Calculated properties

r2SCAN+rVV10 predicts that ZrO₂ (Pca2₁) doped with Ti at 12.5% of the cation sublattice (clamped to the polar phase's (001) plane at -2% biaxial strain, in its own lowest orientation, one quasi-random Zr28Ti4O64 cell) has an average Bader charge per Ti atom of 2.35 e, an average Bader charge per Zr atom of 2.69 e and an average Bader charge per O atom of -1.32 e.